Simulation summary

formula; case; theory; remark; result
clean Si(001)-2×1, with its top layer of P; neutral Sn atom on Si's site, 2.36 nm² cell; r2SCAN+rVV10; "this method missed its lab check; includes a rearrangement of the surface"; segregation energy from the ninth atomic layer to the third atomic layer (under a dimer row) (negative if favourable) 0.40 eV
clean Si(001)-2×1, with its top layer of Sb; neutral As atom on Si's site, 2.36 nm² cell; HSE06-D3(BJ)//r2SCAN+rVV10; "r2SCAN+rVV10 missed its lab check; includes a rearrangement of the surface; its electronic state is in doubt"; E(layer 3, under a dimer row) − E(layer 9) 0.04 eV
clean Si(001)-(2×1) with a top layer of Sb; neutral Ga atom on Si's site, 2.36 nm² simulation cell; r2SCAN+rVV10; "this method missed its lab check; includes a rearrangement of the surface"; E(layer 3, under a dimer row) − E(layer 9) 0.08 eV
clean Si(001)-2×1, with its top two layers of Ge; neutral Sn atom on Si's site, 2.36 nm² cell; HSE06-D3(BJ)//r2SCAN+rVV10; "r2SCAN+rVV10 missed its lab check; includes a rearrangement of the surface"; E(layer 3, under a dimer row) − E(layer 9) -0.19 eV